crystal, space group, system, functional, remark, result
Ag3AsS4 (silver tetrathioarsenate), No. 31, +2% (100) biaxial strain, PET-OMat-S (machine-learned potential), -, strain energy 4.080 meV per atom; half-trace of the in-plane stress tensor (compression negative) 1.397 GPa
La4Y3AlO12, No. 2, +2.4% (100) biaxial strain, PBEsol, -, strain energy 10.42 meV per atom; half-trace of the in-plane stress tensor (compression negative) 4.968 GPa
Ga2Al3N5, Imm2, +2.25% shear strain between [001] and [100], PBEsol, -, strain energy 2.850 meV per atom; shearing stress 3.750 GPa
FeSn4, No. 124, +1.5% (001) biaxial strain, PBEsol, doubtful, strain energy 2.950 meV per atom
CuHg2AlTe4, No. 31, -2% uniaxial strain parallel to [100], PET-OMAD-S+D3(BJ) (machine-learned potential), -, "strain energy 1.615 meV per atom; σ (uniaxial, tension positive) -0.898 GPa"
SrCd2As2, P-3m1, -0.8% uniaxial strain along [0001], SevenNet-0 (machine-learned potential), -, "strain energy 0.218 meV per atom; σ (uniaxial, tension positive) -0.327 GPa"
IrCoCu2Al6, No. 156, strained +2.25% in shear between [0001] and [1-100], MACE-MPA-0 (machine-learned potential), -, strain energy 1.712 meV per atom; shearing stress 1.641 GPa
Sc5GaN6, No. 12, +3% (001) biaxial strain, PBEsol, doubtful: two programs disagree under PBEsol, strain energy 27.72 meV per atom
Hf3NbO8, Cmmm, "+4.5% uniaxial strain along [010], other dimensions held", PET-MAD-S 1.6 (machine-learned potential), -, "strain energy 38.29 meV per atom; σ (uniaxial, tension positive) 24.81 GPa"
TiRuBr6, No. 162, -0.5% (0001) biaxial strain, rev-vdW-DF2, -, strain energy 0.286 meV per atom; half-trace of the in-plane stress tensor (compression negative) -0.170 GPa
B20 RuGe, -, +0.75% uniaxial strain parallel to [001], LDA, -, "strain energy 0.356 meV per atom; σ (uniaxial, tension positive) 1.124 GPa"
ordered K0.5Na0.5TaO3, No. 38, "(001) biaxial strain, ε∥ = +4.5%, ε⊥ = 0", PBEsol, -, strain energy 64.50 meV per atom; half-trace of the in-plane stress tensor (compression negative) 16.42 GPa
1T-SnSe2, P-3m1, +1.5% biaxial strain in the (10-10) plane, rev-vdW-DF2, -, strain energy 2.354 meV per atom; half-trace of the in-plane stress tensor (compression negative) 0.961 GPa
beta-tridymite silicon dioxide, -, strained +3.6% in shear between [1-100] and [0001], non-SCC DFTB (tight binding), -, strain energy 3.116 meV per atom; shearing stress 1.710 GPa
ordered In0.25Al0.75P0.25As0.75, No. 25, -2.4% uniaxial strain parallel to [001], GFN1-xTB (tight binding), -, "strain energy 1.379 meV per atom; σ (uniaxial, tension positive) -0.754 GPa"
AuVF6, No. 148, "uniaxially strained by +3% along [0001], zero transverse strain", PBEsol, -, "strain energy 0.157 meV per atom; σ (uniaxial, tension positive) 0.712 GPa"
orpiment (diarsenic trisulfide), -, -2.4% uniaxial strain parallel to [001], MACE-MPA-0+D3(BJ) (machine-learned potential), -, "strain energy 3.458 meV per atom; σ (uniaxial, tension positive) -2.018 GPa"
MoRu6, No. 12, -0.8% (001) biaxial strain, SevenNet-l3i5 (machine-learned potential), -, strain energy 2.062 meV per atom; half-trace of the in-plane stress tensor (compression negative) -2.932 GPa
Ag3Cu5, P2/m, -1.5% biaxial strain in the (001) plane, EAM (force field), -, strain energy 0.868 meV per atom; half-trace of the in-plane stress tensor (compression negative) -0.722 GPa
Ga4SnSb2Te, No. 42, +2.4% (001) biaxial strain, r2SCAN, -, strain energy 7.499 meV per atom; half-trace of the in-plane stress tensor (compression negative) 1.706 GPa
Cd4ZnHgSe5Te, No. 8, +3% uniaxial strain parallel to [001], r2SCAN, -, "strain energy 3.187 meV per atom; σ (uniaxial, tension positive) 1.252 GPa"
CaS2C2O6F6, No. 148, -1.2% (0001) biaxial strain, r2SCAN+D3(BJ), "doubtful: the pseudopotential, basis or grid may have caused an error", strain energy 0.717 meV per atom; half-trace of the in-plane stress tensor (compression negative) -0.132 GPa
Ta5VCo10, No. 71, "(001) biaxial strain, ε∥ = +3%, ε⊥ = 0", PET-OMat-S (machine-learned potential), -, strain energy 34.02 meV per atom; half-trace of the in-plane stress tensor (compression negative) 13.18 GPa
ordered Mg0.25Cd0.75Se0.25Te0.75, No. 156, -1.2% (0001) biaxial strain, LDA, -, strain energy 2.846 meV per atom; half-trace of the in-plane stress tensor (compression negative) -0.937 GPa